| compound | space group | system | functional | remark | result |
|---|---|---|---|---|---|
| amorphous In-Ga-Zn-O (In:Ga:Zn = 5:1:3) | - | O atom (bonded to 3 In; 3.28 Å from the defect) at an O vacancy (charge 0; the missing O was bonded to 2 In, 1 Ga and 1 Zn; nearest metals In at 1.6 Å, In at 2.0 Å, Zn at 2.5 Å, Ga at 2.8 Å and Zn at 3.6 Å) | LAK on r²SCAN geometries | such values missed their lab check; a learned potential made the glass | ¹⁷O QCC (C_Q) 4.21 MHz |
| Pt | Fm-3m | Ag solute atom at an Pt lattice site, coherent TB on (111), | PBEsol on r²SCAN geometries | not checked against measurements | ΔE_seg (site adjacent to the fault plane, nearest position, negative = segregation favored) -0.019 eV; E_seg at the most stable site near the fault, negative for binding -0.038 eV |
| an adlayer of atomic Cl on Si-terminated MnP-type RhSi(011) (axes b < a < c) | - | 1.58 nm² cell | RPBE//rev-vdW-DF2 | not checked against measurements; the surface itself rearranges; at best metastable in rev-vdW-DF2; may be far too high, as forms that rebuild the surface were set aside | E_form per adsorbate (mean, 10.7 nm⁻², Cl2(g) reference) -1.16 eV; E_form per adsorbate (mean, 11.4 nm⁻², Cl2(g) reference) -0.94 eV |
| one H2 molecule on free-standing monolayer 1H-WS2 with two S vacancies, one in each face and as close as they can be | - | at the physisorption minimum | r²SCAN+rVV10 | the molecule can also react with the sheet | H-H bond length in the molecule 0.745 Å; maximum displacement of the membrane atoms 0.00 angstrom; total magnetization 0.00 Bohr magnetons |